Calculated properties

## Ir (Fm3̄m), constant hydrostatic P = 4 GPa, tension ∥ [100], other σij relaxed, σ and ε referenced to the state under P alone
r2SCAN results
remark: past the first instability in r2SCAN
true tensile stress (at 12.5% tensile strain): 46.5 GPa
true tensile stress (at 15% tensile strain): 50.2 GPa
true tensile stress (at 17.5% tensile strain): 52.6 GPa
true tensile stress (at 20% tensile strain): 53.9 GPa
true tensile stress (at 22.5% tensile strain): 54.2 GPa
true tensile stress (at 25% tensile strain): 54.4 GPa

## PtAl₂ (Fm3̄m), cubic fluorite phase, [110] tensile loading, zero lateral and shear stresses
PBEsol results
remark: past the first instability in r2SCAN
true tensile stress (at 18.8% tensile strain): 23.2 GPa

## W (Im3̄m), one-dimensional strain normal to (111), laterally clamped
RPBE results
true tensile stress (at 36% tensile strain): 47.4 GPa
true tensile stress (at 39% tensile strain): 46.6 GPa

## Si (Fd3̄m), stretched along [221], otherwise unconstrained
PBEsol results
true tensile stress (at 15% tensile strain): 17.6 GPa
true tensile stress (at 17.5% tensile strain): 18.5 GPa
true tensile stress (at 18.6% tensile strain): 18.7 GPa
true tensile stress (at 20% tensile strain): 18.7 GPa
true tensile stress (at 21.2% tensile strain): 18.6 GPa
true tensile stress (at 22.5% tensile strain): 17.6 GPa

## Al₂O₃ (R3̄c), α-Al2O3 structure type, tensile axis ∥ [101̄1̄], other σij = 0
r2SCAN results
true tensile stress (at 11.2% tensile strain): 20.2 GPa
true tensile stress (at 12.5% tensile strain): 19.7 GPa

## Si₃N₄ (P6₃/m), β-Si₃N₄ structure, uniaxial tensile stress along [101̄1]
PBEsol results
true tensile stress (at 1% tensile strain): 3.02 GPa
true tensile stress (at 2.5% tensile strain): 7.64 GPa
true tensile stress (at 5% tensile strain): 15.4 GPa
true tensile stress (at 7.5% tensile strain): 23.2 GPa
true tensile stress (at 10% tensile strain): 30.9 GPa
true tensile stress (at 12.5% tensile strain): 38.2 GPa

## Cu (Fm3̄m), constant hydrostatic P = 4 GPa, tension ∥ [100], other σij relaxed, σ and ε referenced to the state under P alone
RPBE results
remark: past the first instability in r2SCAN
true tensile stress (at 40% tensile strain): 25.7 GPa
true tensile stress (at 42.5% tensile strain): 25.5 GPa
true tensile stress (at 45% tensile strain): 25.0 GPa

## GaAs (F4̄3m), ordered alloy formed by replacing 1 out of every 8 Ga atoms with Si, electrically neutral F4̄3m cell of Ga₇SiAs₈, tensile test along [111], fully relaxed apart from the imposed strain
RPBE results
true tensile stress (at 1% tensile strain): 0.59 GPa
true tensile stress (at 2.5% tensile strain): 1.82 GPa
true tensile stress (at 5% tensile strain): 3.85 GPa
true tensile stress (at 7.5% tensile strain): 5.67 GPa
true tensile stress (at 10% tensile strain): 7.18 GPa
true tensile stress (at 12.5% tensile strain): 8.27 GPa